First-principles data

TASK gives interstitial O in the near-interface region of the SiO2/GaN(1-100) system (defect bonded to 2 Ga and 1 Si at q = +2 and to 1 Ga and 1 Si at q = -2, located in amorphous SiO2 0.7 Å from interface 1) (remark: one site in one model; includes a wider rearrangement of the stack; the defect moves or rebonds away from this site; the same calculation in HSE06 missed its lab check) a thermodynamic charge transition level ε(+2/+1) referenced to the GaN valence band maximum of 0.69 eV and a thermodynamic charge transition level ε(+1/0) referenced to the GaN valence band maximum of 0.72 eV.
HISS predicts that an S-substituted N dangling bond with two Si back-bonds near the Si3N4/polar GaN interfaces (2.7 Å into amorphous Si3N4 from interface 1 (Ga face, (0001), of GaN)) (remark: one site in one model; a metastable level in HSE06; the same calculation in HSE06 missed its lab check) has a thermodynamic charge transition level ε(+2/+1) referenced to the GaN valence band maximum of 1.76 eV.
r2SCAN predicts that an O vacancy near the interface of Al2O3 on GaN(0001) (2.7 Å into the amorphous Al2O3 from interface 1, the Ga face, (0001), of GaN against Al2O3) (remark: one site in one model; one charge is only metastable; a nearby site is lower; a lower state of another sort isn't counted; the carrier is trapped on other atoms nearby; the same calculation in HSE06 missed its lab check) has a thermodynamic charge transition level ε(+1/0) referenced to the GaN valence band maximum of 2.42 eV.
HSE06 gives interstitial O in the near-interface region of the Al2SiO5/GaN(0001) system (interface 2: N-polar GaN (000-1) vs. amorphous Al2SiO5, site 1.3 Å inside the Al2SiO5, bonded to 2 Al + 1 Si when charged +2, to 3 Al when charged -2) (remark: one site in one model; the glass itself may hold the carrier; the defect moves or rebonds away from this site; this method missed its lab check) a thermodynamic charge transition level ε(+1/0) referenced to the GaN valence band maximum of 0.17 eV, an E_CBM(GaN) − ε(+1/0) of 3.04 eV, a (+1/0) charge transition level above the VBM of amorphous Al2SiO5 of 1.10 eV and an Ec − E(+1/0), amorphous Al2SiO5 of 4.62 eV.
HSE06 predicts that interstitial H near the interface of HfO2 on GaN(0001) (3.9 Å into the amorphous HfO2 from interface 1, the Ga face, (0001), of GaN against HfO2, bonded to 1 O at charge +1, bonded to 3 Hf at charge -1) (remark: one site in one model; one charge is only metastable; the glass itself may hold the carrier; includes a wider rearrangement of the stack; its depth differs with its charge; this method missed its lab check) has a thermodynamic charge transition level ε(+1/-1) referenced to the GaN valence band maximum of 3.77 eV, an E_CBM(GaN) − ε(+1/-1) of -0.56 eV, a (+1/-1) charge transition level above the VBM of amorphous HfO2 of 4.62 eV and an Ec − E(+1/-1), amorphous HfO2 of 0.93 eV.
TASK gives an Al vacancy near the interface of pseudomorphic Al0.5Ga0.5N on GaN(0001) (6.0 Å into the Al0.5Ga0.5N from interface 2, the N face, (000-1), of GaN against Al0.5Ga0.5N, at a site bonded to 4 N) (remark: one site in one model; one charge is only metastable; the defect moves or rebonds away from this site; a broken-symmetry spin state; the same calculation in HSE06 missed its lab check) a thermodynamic charge transition level ε(+2/+1) referenced to the GaN valence band maximum of -0.37 eV.
TASK predicts that a vacant Al site close to the coherent, pseudomorphic Al0.25Ga0.75N/GaN(0001) interface (d = 1.0 Å into Al0.25Ga0.75N from interface 2, (000-1) N-face of GaN abutting Al0.25Ga0.75N, NN: 4 N) (remark: one site in one model; one charge is only metastable; the defect moves or rebonds away from this site; the same calculation in HSE06 missed its lab check) has a thermodynamic charge transition level ε(+4/+3) referenced to the GaN valence band maximum of -0.73 eV.